Cu1 Li2 in Fmmm
functional: r2SCAN
bulk modulus: 32 GPa

B6 Ti1 Zr2 in P6/mmm
functional: PBEsol
resistivity at 300 K of a square wire 8 nm wide: 28.7 μΩ cm

Co1 Er1 Ge1 in P-62m
functional: r2SCAN
shear modulus: 68 GPa
Young's modulus: 166 GPa

Zr3Sn in Pm-3m
functional: r2SCAN+rVV10
bulk modulus: 108 GPa

(1 0 1)-oriented Ge1 In1 O6 Ta1 surface in P4_2nm
functional: r2SCAN
surface energy: 1.31 J/m2

Bi1 Co1 Zr1 in F-43m
functional: AMSET without the carriers' screening of phonons (r2SCAN's bands fitted to HSE06's, with spin-orbit coupling)
mobility of holes at 900 K by AMSET: 16 cm²/(V s)
peak power factor with holes at 900 K by AMSET: 58.4 μW/(cm K²)
Seebeck coefficient with 10¹⁹ holes per cm³ at 900 K by AMSET: 535 μV/K
peak figure of merit with holes at 900 K for an assumed lattice: 1.76
mobility of holes at 900 K by AMSET along the second-best axis: 16 cm²/(V s)
rate at which polar phonons scatter holes in the pure crystal at 900 K: 96.9 per ps

(2 1 1)-oriented Heusler Ni2NbAl surface, without spin polarization
functional: r2SCAN
surface energy: 2.35 J/m2

Sr6NiIn2 in P-62m
functional: r2SCAN
width of the hyperbolic range of photon energy: 0.00 eV
chroma C*: 7
lightness L*: 80
redness a*: -3
yellowness b*: 7
least plasma energy over polarisations: 1.45 eV

Zn5Te4Se in P3m1
functional: r2SCAN+rVV10
bulk modulus: 54 GPa

HfTeSe in P3m1
functional: r2SCAN
remark: without spin-orbit coupling
calculated band gap: 0.19 eV

K3C4S in R-3m
functional: r2SCAN+rVV10
contrast of the reflectance between polarisations at 1064 nm: 72 points

(0 0 1)-oriented Hf6 N15 Sc8 Zn1 surface in C2/m
functional: r2SCAN
surface energy: 1.80 J/m2

aluminum nitride in F-43m
functional: DD-RSH-CAM
calculated band gap: 5.57 eV
experiment: band gap 5.34 eV (zinc blende, indirect)

Ge1 In2 N4 Zn1 in Pmn2_1, temperature: 300, grain: 20
functional: Boltzmann equation in PET-MAD, on a structure that the potential relaxed and DFT didn't
mean lattice thermal conductivity in grains of 20 nm at 300 K by the Boltzmann equation in a learned potential: 5.09 W/(m K)

half-Heusler FeTiTe, temperature: 300, bands: hse06, carriers: holes, doping: 19
functional: AMSET without the carriers' screening of phonons (r2SCAN's bands fitted to HSE06's, with spin-orbit coupling)
Seebeck coefficient with 10¹⁹ holes per cm³ at 300 K by AMSET: 440 μV/K
peak power factor with holes at 300 K by AMSET: 50.6 μW/(cm K²)
peak power factor with holes at 300 K by AMSET along the best axis: 50.6 μW/(cm K²)
ratio of the best axis's peak power factor with holes at 300 K by AMSET to the worst axis's at that doping: 1.0
peak figure of merit with holes at 300 K for an assumed lattice: 0.91

Pd1 Te3 in R-3m
functional: r2SCAN+rVV10
volume: 25.7 Å³/atom

Be3 Ca3 O12 Te2 in Ia-3d
functional: MPB, on r2SCAN with the gap of HSE06
shortest wavelength at which a waveguide's dispersion is anomalous: 576 nm

Cd3 Mn1 O4 in I4/mmm, element: O
functional: r2SCAN+U, harmonic
lowest optical phonon at Γ (negative if imaginary) by r2SCAN+U: 104 cm⁻¹
highest phonon at Γ without the LO shift by r2SCAN+U: 413 cm⁻¹
lowest phonon among the waves that double the cell (negative if imaginary) by r2SCAN+U: 76 cm⁻¹
most imaginary phonon (negative, or 0 if there is none) by r2SCAN+U: 0 cm⁻¹
top of the phonon spectrum by r2SCAN+U: 488 cm⁻¹
mean phonon frequency by r2SCAN+U: 232 cm⁻¹

cubic hafnium tungstate
functional: r2SCANh
static permittivity: 10.0

HfWRe2N6 in Cmcm
functional: r2SCAN
volume: 11.3 Å³/atom

ScMo2C2H in Imm2
functional: r2SCAN
shear modulus: 104 GPa
Young's modulus: 259 GPa

Al1 Be2 P1 Se2 in P6_3mc
functional: HSE06
calculated band gap: 3.03 eV

Cu4 S1 Se3 in P3m1
functional: r2SCAN+rVV10
density: 5.75 g/cm³
energy above competing phases: 100 meV/atom
cohesive energy: 3.58 eV/atom
states at Fermi level: 0.61 per eV per atom

Al15 Co17 in Fm-3m
functional: r2SCAN
volume: 11.3 Å³/atom

In1 Mo1 Se2 in P6_3/mmc, spin-orbit: if heavy
functional: anisotropic Eliashberg theory in r2SCAN
superconducting temperature by anisotropic Eliashberg theory in r2SCAN, with any correction for spin-orbit coupling: 7.6 K

HfZrCo2Sb2 in P-4m2, (101) surface, no spin
functional: r2SCAN
remark: may be polar
surface energy: 1.95 J/m2

B6 Fe4 O13 in I-43m, temperature: 300, grain: 20
functional: Boltzmann equation in PET-OMat, on a structure that the potential relaxed and DFT didn't
mean lattice thermal conductivity at 300 K by the Boltzmann equation in a learned potential: 17.10 W/(m K)
lattice thermal conductivity in its best direction at 300 K by the Boltzmann equation in a learned potential: 17.10 W/(m K)
lattice thermal conductivity in its worst direction at 300 K by the Boltzmann equation in a learned potential: 17.10 W/(m K)
ratio of the best direction's lattice thermal conductivity to the worst's at 300 K by the Boltzmann equation in a learned potential: 1.00
mean lattice thermal conductivity with one isotope of each element at 300 K by the Boltzmann equation in a learned potential: 17.25 W/(m K)
mean width of the phonons, as a share of their frequency, at 300 K by the Boltzmann equation in a learned potential: 1.01 %

S1 Se1 Si1 in Pna2_1
functional: HSE06+D3
calculated band gap: 3.15 eV

Sc4TaNb3O16 in Pmm2
functional: r2SCAN
bulk modulus: 205 GPa

As10 Be10 Mn4 Yb1 in C2/m
functional: r2SCAN
largest atomic moment: 4.35 μB
magnetisation: 0.00 T
lead of parallel spins over the best other order: -35 meV per magnetic atom

β1-NiZn
functional: r2SCAN
energy of formation: -0.25 eV/atom

Ba2 F10 Mg3 in C2/m, temperature: 300
functional: Boltzmann equation in PET-MAD, on a structure that the potential relaxed and DFT didn't
mean lattice thermal conductivity at 300 K by the Boltzmann equation in a learned potential: 1.71 W/(m K)
lattice thermal conductivity in its best direction at 300 K by the Boltzmann equation in a learned potential: 2.15 W/(m K)
lattice thermal conductivity in its worst direction at 300 K by the Boltzmann equation in a learned potential: 1.32 W/(m K)
ratio of the best direction's lattice thermal conductivity to the worst's at 300 K by the Boltzmann equation in a learned potential: 1.63
mean lattice thermal conductivity with one isotope of each element at 300 K by the Boltzmann equation in a learned potential: 1.71 W/(m K)
mean width of the phonons, as a share of their frequency, at 300 K by the Boltzmann equation in a learned potential: 3.50 %